Simulation summary

When C<sub>10</sub>H<sub>10</sub>Cl<sub>2</sub>HgN<sub>6</sub>O<sub>2</sub> (P-1, No. 2) is calculated with TASK, the calculated lowest direct bandgap is 3.074 eV.

When Mn<sub>3</sub>Fe<sub>3</sub>Pt<sub>2</sub>Ni<sub>2</sub> (P4mm, No. 99) (at 6 GPa) is calculated with PBEsol, the a-axis lattice constant is 2.687 Å, the cell parameter along the c axis is 16.45 Å, the mass per unit volume is 11.75 g/cc, the mean nearest-neighbour distance is 2.464 Å, the shortest Pt nearest-neighbour distance is 2.610 Å and the maximum distance from Pt to its first-shell neighbors is 2.687 Å.

When Sn<sub>3</sub>Hf<sub>3</sub>C<sub>4</sub>Ge<sub>2</sub> (Pmm2, No. 25) is calculated with PBEsol, the enthalpy of formation is 0.23 eV per atom.

We ran mBJ on MgZnNa<sub>4</sub>Si<sub>2</sub>Se<sub>8</sub> (Amm2, No. 38) (at 1 GPa) (remark: doubtful) and found that its direction-averaged hole mass m<sub>h</sub> (harmonic mean) is 1.231 m_0.

We ran PBEsol on HfTa<sub>2</sub>VC<sub>3</sub> (R3m, No. 160) and found that its electronic DOS in a window of about ±0.2 eV centered on the Fermi energy is 0.745 states/eV per atom.

We ran PBEsol on AuPd<sub>2</sub>SnBi (P3m1, No. 156) and found that its mean atomic volume is 22.4 Å³/atom.

We ran PBEsol on Zr<sub>3</sub>PbC (Cmcm, No. 63) (on the lattice of Zr3GaC) and found that its electronic DOS in a window of about ±0.2 eV centered on the Fermi energy is 0.511 states/eV per atom.

We ran r²SCAN on PbAu<sub>2</sub>SiS<sub>4</sub> (I222, No. 23) and found that its direction-averaged hole mass m<sub>h</sub> (harmonic mean) is 0.603 m_0.

We ran HSE06+D3 on CdClI (P2<sub>1</sub>/m, No. 11) (+2.4% uniaxial strain along [001]) and found that its calculated lowest direct bandgap is 3.383 eV, its elastic strain energy is 1.838 meV/atom and its uniaxial stress (tension positive) is 0.812 GPa.

When WMoSSe3 (Pm) (-1.6% uniaxial strain along [010]) is calculated with LDA, the calculated band gap is 0.89 eV.

We ran TM on LuLiSSe (C2/m, No. 12) and found that its effective mass of electrons is 0.61 m_0.

When NaLiGeTeO<sub>6</sub> (R3, No. 146) (on the lattice of NaLiTiTeO6) is calculated with HSE06, the calculated lowest direct bandgap is 4.995 eV and the median of the energy distribution of optical transitions is 11.72 eV.